When Ga2O10SbSr2Ta in P-1 is calculated with HSE06 hybrid DFT, the calculated least direct gap is 4.87 eV.

When Cu2MgSiTe4 in I-42m is calculated with HSE06 hybrid DFT, the calculated least direct gap is 1.62 eV and the calculated band gap with spin-orbit coupling is 1.34 eV.

When Ge2Te3 in C2 (scheme: MBD-FI, parts: layers) is calculated with HSE06 without dispersion (on r2SCAN's structures), the exfoliation energy in HSE06 without a dispersion term is 1.8 meV/Å².

When Cd2CsNa in R3m is calculated with vdW-DF3-opt2, the volume is 39 Å³ per atom.

When Mg2HgCdTe4 in I-42m is calculated with r2SCAN+rVV10, the lattice thermal conductivity along a at 300 K by the Boltzmann equation in r2SCAN is 1.81 W/(m K), the lattice thermal conductivity along b at 300 K by the Boltzmann equation in r2SCAN is 1.81 W/(m K), the lattice thermal conductivity along c at 300 K by the Boltzmann equation in r2SCAN is 1.26 W/(m K), the free path beyond which half of the heat is carried at 300 K by the Boltzmann equation in r2SCAN is 32.2 nm, the mean lattice thermal conductivity with one isotope of each element at 300 K by the Boltzmann equation in r2SCAN is 1.65 W/(m K) and the share of the heat-carrying phonons' scattering that is by four-phonon collisions at 300 K by the Boltzmann equation in r2SCAN is 28.0 %.

When OsTa2W in Fm-3m is calculated with isotropic Eliashberg theory in PBEsol, with spin-orbit coupling, the superconducting temperature by isotropic Eliashberg theory, with spin-orbit coupling is 0.0 K.

When Cu6LaPd6 in Immm is calculated with r2SCAN meta-GGA, the net magnetic moment is 0.0 μB per atom.

We ran r2SCAN meta-GGA on MgNSc2 (10-12) in P6_3/mmc and found that its work function is 3.4 eV.

We ran r2SCAN+U+rVV10 on LiAlTiO4 in Imma and found that its calculated band gap is 3.3 eV.

When HgZn2Se3 in Cc is calculated with r2SCAN's bands fitted to HSE06's (with spin-orbit coupling), the band gap of the bands used, in HSE06 with spin-orbit coupling is 1.27 eV.

When LiMgAs in F-43m is calculated with HSE06 hybrid DFT, the calculated band gap is 1.9 eV.

We ran r2SCAN meta-GGA on P2SSc3 in Immm and found that its bulk modulus is 104 GPa.

We ran r2SCAN+rVV10 on LiNb2B6 in P6/mmm and found that its plasma frequency along a is 5.09 eV, its plasma frequency along b is 5.09 eV, its plasma frequency along c is 3.98 eV and its highest plasma frequency of any direction is 5.09 eV.

When MgSeTeZn in P3m1 is calculated with r2SCAN meta-GGA, the net magnetic moment is 0.0 μB per atom.

When As2CaO6 in P-31m is calculated with evGW0 from r2SCAN, the least direct gap by evGW0 is 7.51 eV.

When ilmenite-type GeO3Zn in R-3 is calculated with r2SCAN meta-GGA, the electronic permittivity by r2SCAN is 4.01.

When AsS2 in C2 is calculated with r2SCAN meta-GGA, the density is 3.03 g/cm³, the energy above competing phases is 18 meV/atom and the cohesive energy is 3.05 eV/atom.

When Dy2S2Te in Immm is calculated with HSE06 hybrid DFT, the formation energy is -2.1 eV per atom.

When CuMgInTe3 in C2221 is calculated with HSE06 hybrid DFT, the calculated least direct gap is 1.52 eV, the calculated band gap with spin-orbit coupling is 1.29 eV, the density is 5.13 g/cm³ and the energy above competing phases is 12 meV/atom.

We ran r2SCAN+rVV10 on In4S8Sb (100) in F-43m and found that its work function is 5.9 eV.

We ran r2SCAN meta-GGA on Ca2Ge2Ru in C2/m and found that its resistivity at 300 K of a square wire 8 nm wide in r2SCAN, with any correction for spin-orbit coupling is 54.7 μΩ cm, its Drude lifetime of the electrons at 300 K in r2SCAN, with any correction for spin-orbit coupling is 11.4 fs, its phonon-limited resistivity at 77 K by Ziman's formula in r2SCAN, with any correction for spin-orbit coupling is 10.47 μΩ cm, its plasma energy in r2SCAN, with any correction for spin-orbit coupling is 2.63 eV, its rise of the phonon-limited resistivity with temperature at 300 K in r2SCAN, with any correction for spin-orbit coupling is 0.358 % per K and its ratio of the highest to the lowest resistivity by direction in r2SCAN, with any correction for spin-orbit coupling is 2.73.

When CuMnO3F in C2/m is calculated with r2SCAN+U+rVV10, the density is 5.44 g/cm³, the energy above competing phases is 155 meV/atom and the states at Fermi level is 0.09 per eV per atom.

When InGaO2 in Ima2 is calculated with r2SCAN meta-GGA, the density is 6.13 g/cm³, the energy above competing phases is 155 meV/atom and the cohesive energy is 4.27 eV/atom.

We ran r2SCAN meta-GGA on Ni3Si2Zn in P1 and found that its mean ε2 of the transitions between bands from 800 to 2500 nm is 23.9, its mean absorption of a small sphere in water from 700 to 1350 nm is 4.8 μm² per μm³ and its mean absorption of a small sphere in water from 400 to 700 nm is 13.9 μm² per μm³.